Calculated properties

crystal & system & functional & remark & ²⁹Si isotropic hyperfine coupling constant [MHz] & axial component b of the ²⁹Si hyperfine tensor (A∥ = a + 2b) [MHz] \\
\hline
silicon-I & nitrogen–carbon complex (N$_{\mathrm{i}}$–C$_{\mathrm{Si}}$), charge 0, spin 1/2, about C1 symmetry, nucleus: Si with 4 Si at 2.32 to 2.41 Å, 2.37 Å from the atom with the most spin & DD-PBE0 on HSE06 geometries & the isotropic part lacks core polarization & -43.1 & -3.29 \\